diamond cubic silicon, point defect Pt_{Si}, charge -1, spin 1/2, about C1 symmetry, nucleus: Pt with 4 Si at 2.31 to 2.34 Å, part of the defect and with the most spin
functional: DD-PBE0 on HSE06 geometries
remark: not the lowest state that a search found; the ground state is unsure
net spin on the atom (in its Voronoi cell): 0.212 electrons

amorphous SiO₂ film surface with an areal OH density of 4.1/nm², reaction O-H* + MoCl5 → O-MoCl4* + HCl at a full inhibitor layer of CF3COOH (bound by CF3COOH + OH* → C2O2F3* + H2O; 3.4 per nm²), less one molecule per cell,, cell footprint 1.45 nm², gas pressure set to 10 Pa
functional: transition-state theory on rev-vdW-DF2//r²SCAN+rVV10
remark: not checked against measurements; one patch of a glass that a learned potential made; the slab has a lower form; with estimated vibrations
log10 of the net rate per site in s⁻¹, ignoring competing reactions (250 °C): -5.7
log10 of the net rate per site in s⁻¹, ignoring competing reactions (400 °C): -4.7
log10 of the net rate per site in s⁻¹, ignoring competing reactions (550 °C): -3.9

tetragonal lanthanum iridium germanide LaIrGe (I4₁md, no. 109), DFT-r2SCAN optimised crystal structure
functional: HSE06 + Boltzmann transport with a constant mean free path
remark: the same calculation in r2SCAN missed its lab check
ordinary weak-field Hall coefficient at 295 K (negative if electron-like) (field along a): 2.51 ×10⁻¹⁰ m³/C
ordinary weak-field Hall coefficient at 295 K (negative if electron-like) (field along c): -4.04 ×10⁻¹⁰ m³/C
ordinary weak-field Hall coefficient at 295 K (negative if electron-like) (averaged over directions): 0.327 ×10⁻¹⁰ m³/C

SiIN(CH₃)₂ adsorbed on the Si-terminated (112) surface of tetragonal WSi₂
functional: rev-vdW-DF2
remark: this method missed its lab check; some starts fell apart, so it may be short-lived
formation energy (against CH4(g), NH3(g), SiH4(g), HI(g) and H2(g)): -0.64 eV

CCCHCCO(ads) on Cu(111)
functional: rev-vdW-DF2
remark: this method missed its lab check
formation energy (against CH4(g), H2O(g) and H2(g)): 9.30 eV

amorphous InGaZnO4, O atom (bonded to 2 Ga and 1 Zn at 1.83 to 2.12 Å), defect-free, quenched sample 2
functional: DFT (r2SCAN)
remark: such values missed their lab check; a learned potential made the glass
quadrupole coupling C_Q of ¹⁷O: 4.42 MHz
field-gradient asymmetry η: 0.32

M-phase (P21/c) HfO₂ (001) film with 6 layers of metal ions and vacuum on both sides, 3 H₂O adsorbed on each surface per 26 Å² cell
functional: r²SCAN on r²SCAN+rVV10 geometries
remark: the same calculation in r2SCAN+rVV10 missed its lab check
surface energy (mean of both faces, relative to the crystal and free H2O at 0 K): -0.48 J/m2
energy change from the bare film (per H2O taken up, negative if favorable): -1.234 eV

Ru(0001)-p(2×2)-O (θ = 1/4, hcp sites), intact adsorbed SiMe3Cl, coverage = 0.99/nm2
functional: r²SCAN on r²SCAN+rVV10 geometries
remark: at best metastable, as a reacted form is lower
work function with the adsorbate: 4.04 eV